When vacancy-assisted silver migration in HfB2 (hafnium diboride) (P6/mmm) (substituting for Hf, as a complex with a vacant Hf site) is calculated with r²SCAN, the QB(Ag, TS) from Bader charge analysis is 0.02 e, the transition-state silver magnetic moment is 0 μ_B, the relaxation volume at the saddle point is 5.5 Å^3, the minimum Ag-B distance at the transition state is 2.30 Å and the minimum Ag-Hf distance at the transition state is 2.67 Å.
When Ag on Ir's site in IrSi (Pnma) is calculated with r²SCAN, the QTAIM atomic charge q(Ag) is -0.12 e, the Ag magnetic moment is 0 μ_B, the trace of the relaxation volume tensor is 4.2 Å^3, the shortest silver-silicon distance is 2.53 Å and the shortest silver-iridium distance is 2.78 Å.